formula, space group, method, formation energy from the elements [eV atom⁻¹]
RhCo3Pt2, P-3m1, PET-OMat-S (machine-learned potential), 0.00
HfSi2C3, "Imm2, orthorhombic", DFT-PBEsol, -0.08
K2MnReF12, "R-3m, rhombohedral", DFT-PBEsol, -2.39
PdNi2P, "Cmcm, orthorhombic", DFT-PBEsol, -0.55